First-principles data

We ran r²SCAN+rVV10 on K2SCl6 [Fm-3m] and found that its n-type DOS effective mass is 1.2 m₀, its effective DOS Nc (T = 300 K) is 3.4e+19 per cm³, its CB1–CB2 separation is 1.16 eV, its effective mass of holes is 2.0 m₀, its valence-band density-of-states effective mass is 8.8 m₀ and its 300 K effective density of valence-band states NV is 6.5e+20 per cm³.

When Na₂CeMgS₄ [P2/m, no. 10] is calculated with r2SCAN, the n-type DOS effective mass is 39 m₀, the effective DOS Nc (T = 300 K) is 6e+21 per cm³, the CB1–CB2 separation is 0.00 eV, the effective mass of holes is 2.4 m₀, the valence-band density-of-states effective mass is 7.3 m₀ and the 300 K effective density of valence-band states NV is 5e+20 per cm³.

When Ce₂ThS₅ [Pnma, no. 62] is calculated with r2SCAN, the n-type DOS effective mass is 0.87 m₀, the effective DOS Nc (T = 300 K) is 2e+19 per cm³, the splitting between the lowest CB and the next like-spin CB is 0.08 eV, the spin splitting between the conduction band edges is 0.29 eV, the effective mass of holes is 24 m₀ and the valence-band density-of-states effective mass is 8.2 m₀.

When Sr₃GeO₅ [I4cm, no. 108] is calculated with r2SCAN, the n-type DOS effective mass is 0.41 m₀, the effective DOS Nc (T = 300 K) is 6.7e+18 per cm³, the CB1–CB2 separation is 1.57 eV, the effective mass of holes is 2.1 m₀, the valence-band density-of-states effective mass is 12 m₀ and the 300 K effective density of valence-band states NV is 1.1e+21 per cm³.

When RbSn₂MoF₈ [P-1, no. 2] is calculated with r²SCAN+U, the n-type DOS effective mass is 0.91 m₀, the effective DOS Nc (T = 300 K) is 2.2e+19 per cm³, the splitting between the lowest CB and the next like-spin CB is 0.38 eV, the effective mass of holes is 23 m₀, the valence-band density-of-states effective mass is 13 m₀ and the 300 K effective density of valence-band states NV is 1.2e+21 per cm³.

We ran r²SCAN+rVV10 on Ga₄Se₃S [P6₃mc, no. 186] and found that its n-type DOS effective mass is 1.2 m₀, its effective DOS Nc (T = 300 K) is 3.5e+19 per cm³, its CB1–CB2 separation is 0.00 eV, its effective mass of holes is 0.43 m₀, its valence-band density-of-states effective mass is 0.89 m₀ and its 300 K effective density of valence-band states NV is 2.1e+19 per cm³.

When monoclinic barium carbonate [P2₁/m, no. 11] is calculated with r2SCAN, the n-type DOS effective mass is 1.9 m₀, the effective DOS Nc (T = 300 K) is 6.4e+19 per cm³, the CB1–CB2 separation is 0.58 eV, the effective mass of holes is 3.0 m₀, the valence-band density-of-states effective mass is 3.6 m₀ and the 300 K effective density of valence-band states NV is 1.7e+20 per cm³.

We ran r²SCAN+rVV10 on Li2TlSbBr6 [R-3] and found that its n-type DOS effective mass is 1.7 m₀, its effective DOS Nc (T = 300 K) is 5.4e+19 per cm³, its CB1–CB2 separation is 0.06 eV, its effective mass of holes is 0.63 m₀, its valence-band density-of-states effective mass is 0.60 m₀ and its 300 K effective density of valence-band states NV is 1.2e+19 per cm³.